| Compound | Space group | Case | Functional | Remark | Result |
|---|---|---|---|---|---|
| bare (-111) surface of monoclinic HfO₂ | - | C atom (in C9H17N2Zr; bonded to 3 H and N; 1.6 Å above the adsorbate-free surface's top heavy atom) of the adsorbed product of the step ZrCp(NMe2)3 → Zr(C5H5)(NMe2)2* + NMe2*, coverage 0.76 per nm² | r2SCAN ΔSCF on r2SCAN+rVV10 geometries | not checked against measurements; the product may have lower forms | C 1s BE shift vs. C bonded to 3 H and N in ZrCp(NMe2)3(g) 0.26 eV; initial-state part of the C 1s shift (relative to C bonded to 3 H and N in gaseous ZrCp(NMe2)3) 1.60 eV; ΔEFS(C 1s) relative to C bonded to 3 H and N in gaseous CpZr(NMe2)3 -1.34 eV |
| FE Hf₀.₅Zr₀.₅O₂(111) (Pca2_1) between (111)-oriented iridium plates with no voltage across them | - | 6 cation planes thick, ordered alloy, fcc Ir strained to fit the film, abrupt single-domain model, polarization counted from cubic fluorite, with 1/2 O added and 1/2 H added for each outermost cation at its top interface, polarized away from the top interface | LDA on r2SCAN+rVV10 geometries | the same calculation in HSE06 missed its lab check | n-type SBH (polarization away from the interface) 2.18 eV; n-type Schottky barrier with polarisation pointing towards the interface 1.95 eV; hole Schottky barrier height with polarization pointing away from the interface 1.80 eV; hole Schottky barrier height with polarization pointing toward the interface 2.02 eV |
| C | Fd-3m | Mg on C's site next to a vacancy of C, net spin 1 μB at charge +1 and 0 μB at charge 0 | DD-r2SCAN | the spin is unsure; may be a broken-symmetry spin state; such values missed their lab check | luminescence band width at 0 K for capture of an electron by the defect with charge +1 0.26 eV; spectral width of the emission at T = 0 K (h⁺ capture, initial q = 0) 0.25 eV |
| a shorted capacitor of wurtzite Al0.67Sc0.33N (0001) between Ti-ended TiN(111) electrodes | - | 8 cation planes thick, ordered alloy with zigzag chains of the rarer cation, rock-salt TiN strained to fit the film, abrupt single-domain model, with Mo in place of the metal of the electrode's first plane at its top interface, at the bottom electrode | spin-polarized r2SCAN+rVV10 on geometries relaxed without spin | the same calculation in r2SCAN+rVV10 missed its lab check; the electrode is strained by up to 5.6%; an electrode reconstructed; includes any change in the interface's bonding | ferroelectric modulation of the electron barrier height (polarisation away from minus towards the electrode) -1.02 eV |
| sapphire (Al₂O₃) | - | carbon–germanium complex (C_{O}–Ge_{Al}), charge +1, spin 1, about C1 symmetry, nucleus: O with 4 Al at 1.86 to 2.04 Å, 2.57 Å from the atom with the most spin | PBEsol on HSE06 geometries | - | ¹⁷O A_iso -14.5 MHz; ¹⁷O dipolar hyperfine coupling T (A∥ = a_iso + 2T) -6.61 MHz; ¹⁷O NQCC 2.53 MHz; net unpaired spin inside the atomic Voronoi polyhedron 0.082 electrons |
| MgO | Fm-3m | Li on Mg's site next to N on O's site, in its lowest form at each charge | r2SCAN | the supercell may bias an open shell's anisotropy; not checked against measurements | minimum principal component of the elastic dipole tensor, charge state +3, Fermi level at the valence band maximum (positive for expansion) 10.2 eV; elastic dipole tensor, middle principal component, q = +3, EF at VBM, positive if the defect expands the lattice 13.5 eV; most positive principal value of the elastic dipole tensor for charge state +3, Fermi level pinned at the VBM (positive for an expansive defect) 25.1 eV |
| perovskite CaTiO₃:C (1 C_Ti per 8 f.u.) | - | stress-free, space group P1 | r2SCAN+rVV10 | not checked against measurements | O-projected weight of the valence band edge 0.95; fractional contribution of titanium to the conduction band edge 0.95 |
| a-In₂O₃ | - | O atom (of a hydroxyl; neighbours In at 2.22 Å (which has 5 O), In at 2.30 Å (6 O), In at 2.38 Å (6 O); H at 0.980 Å; 0.98 Å from the defect) at interstitial H (charge +1; as a hydroxyl; nearest metals In at 2.4 Å, In at 2.6 Å, In at 2.7 Å, In at 2.9 Å and In at 3.0 Å), 1 eV broadening, energy scale calibrated to ZnO's measured peak | r2SCAN with half a core hole | not checked against measurements; a learned potential made the glass | X-ray absorption cross-section σ at O K-edge peak 1 of 2 0.63 Mb; oxygen K-edge photoabsorption cross section at peak 2 of 2 1.31 Mb |